With r²SCAN+U and HSE06, we obtain for Ba2MnTeO6 in Fm-3m a position of the strongest infrared absorption band of 596 1/cm, an integrated intensity of the strongest infrared absorption band of 2338 km/mol, a total infrared absorption intensity of 6896 km/mol and a highest polar longitudinal optical phonon frequency of 681 1/cm. With HSE06 + SOC, we obtain for electron carriers in RbAgF3 in I4/mcm a thermoelectric power (TEP) at 300 K with doping of 1e+18 per cubic centimetre of -8 μV K⁻¹, a thermoelectric power (TEP) at 300 K with doping of 1e+19 per cubic centimetre of -8 μV K⁻¹, a thermoelectric power (TEP) at 300 K with doping of 1e+20 per cubic centimetre of -7 μV K⁻¹ and a thermoelectric power (TEP) at 300 K with doping of 1e+21 per cubic centimetre of -2 μV K⁻¹. Calculations on Cu2MgSiS4 in I-42m with r2SCAN (remark: signs depend on the cell's orientation) yield a piezoelectric stress coefficient e14 of -0.18 C/m2 and a piezoelectric stress coefficient e36 of -0.31 C/m2. Calculations on KHoW2O8 in C2/c with r2SCAN yield a phonon cut-off frequency ν_max of 950 1/cm, a highest LO phonon frequency at Γ of 946 1/cm, a centroid of the phonon DOS of 368 1/cm, a Debye characteristic temperature from the first moment of the phonon spectrum of 705 K, a widest gap in the phonon density of states of 70 1/cm and an E_ZPE of 68.4 meV per atom. With r2SCAN, we obtain for Zr10Ga6C in P-31m an unscreened plasma frequency of 2.3 eV, a root-mean-square Fermi velocity of 0.23 ×10⁶ m/s, a N_↑(EF) + N_↓(EF) of 0.75 per eV per atom, a total e–ph coupling constant of 0.67, a transport EPC parameter of 0.72 and a median phonon energy weighted by α_tr²F(ω)/ω of 15 meV. With r2SCAN, we obtain for BaLu2S4 in Pnma a root-mean-square displacement of Ba along one axis at 0 K of 0.038 Å, a root-mean-square displacement of Lu along one axis at 0 K of 0.034 Å and a root-mean-square displacement of S along one axis at 0 K of 0.051 Å. With r2SCAN, we obtain for Ba2Nb2O7 in C2/m a position of the strongest infrared absorption band of 726 1/cm, an integrated intensity of the strongest infrared absorption band of 2716 km/mol, a total infrared absorption intensity of 9285 km/mol and a highest polar longitudinal optical phonon frequency of 904 1/cm. Calculations on electron carriers in TlPrTe2 in R-3m with HSE06 yield a thermoelectric power (TEP) at 600 K with doping of 1e+18 per cubic centimetre of -660 μV K⁻¹, a thermoelectric power (TEP) at 600 K with doping of 1e+19 per cubic centimetre of -462 μV K⁻¹, a thermoelectric power (TEP) at 600 K with doping of 1e+20 per cubic centimetre of -268 μV K⁻¹ and a thermoelectric power (TEP) at 600 K with doping of 1e+21 per cubic centimetre of -98 μV K⁻¹.